When a neutral Pt-on-Si antisite (next to 3 Ir, 1 Pt and 5 Zr) in Zr2IrPtSi2 in Pmn21 (24-atom cell, from the pure elements) is calculated with rMS-RPBEl (remark: doubtful: it includes the strain energy of another functional's geometry), the defect formation enthalpy ΔHf is 1.51 eV. When Zn substituting for Li (site 3 of 3) in Li3TaO4 in P2/c (1 in 12) is calculated with DFT-PBEsol, the substitution energy is 4.13 eV. When antimony-site magnesium in BiSbAs2 in R3m (on 1 of 7 sublattice sites) is calculated with HISS, the density of states within about 0.4 eV of the Fermi energy is 0.111 states/eV per atom. When Pd substituting for Rh in V4Rh4Co in I4/mmm (1 in 12) is calculated with r2SCAN+SOC (remark: doubtful: it includes the strain energy of another functional's geometry), the substitution energy is 0.61 eV. We ran r2SCAN+D3(BJ)-ATM on In3GaP2Sb2 (11-20) in R3m (8.6 Å thin film) and found that its surface energy σ is 0.61 J m-2. We ran DFT-r2SCAN on MgHgBeS3 in P3m1 and found that its heat of formation is -0.90 eV/atom. When strontium-site indium (site 2 of 2) in pseudowollastonite-type SrSiO3 (on 1 of 6 sublattice sites) is calculated with vdW-DF-C09, the cell spin magnetic moment is 1 μB and the maximum spin magnetic moment on a single atom is 0.538 μB. When Co4Ni3 (110) in Immm (4.0 Å thin film) is calculated with DFT-PBEsol, the surface energy σ is 2.38 J m-2. We ran DFT-r2SCAN on Hg2SeTe (110) in I-42d (6.7 Å thin film) and found that its surface energy σ is 0.19 J m-2. We ran DFT-HSE06 on CaP3 (110) in C2/m (10.6 Å thin film) and found that its density of states within about 0.2 eV of the Fermi energy is 0.340 states/eV per atom. When a neutral Ge vacancy (site 4 of 14) in SnGe14Si in R3m (48-atom cell) is calculated with DFT-r2SCAN, the maximum spin magnetic moment on a single atom is 0.000 μB. When ZnCdHg6S4Te2Se2 in Cm is calculated with DFT-r2SCAN, the alloy formation enthalpy from the Imm2 parent compounds CdHg3S2TeSe and ZnHg3S2TeSe is 0.392 meV atom⁻¹. When Hf4ZrC2N3 (100) in C2/m (18.6 Å thin film) is calculated with DFT-PBEsol, the surface energy σ is 3.12 J m-2. We ran r2SCAN+D3(BJ) on iodine-site selenium in Sr2H2BrI in P4mm (on 1 of 8 sublattice sites) and found that its calculated width of the largest electronic gap close to EF is 3.172 eV and its calculated energy gap between occupied and unoccupied states is 0.771 eV. We ran DFT-HSE06 on ruthenium-site palladium in Mg2RuPt9 in P4/mmm (on 1 of 4 sublattice sites) and found that its density of states within about 0.4 eV of the Fermi energy is 0.665 states/eV per atom. We ran DFT-r2SCAN on In substituting for Tl in Na2AgTlF6 in R3 (1 in 4) and found that its calculated width of the largest electronic gap close to EF is 1.447 eV and its calculated energy gap between occupied and unoccupied states is 1.447 eV.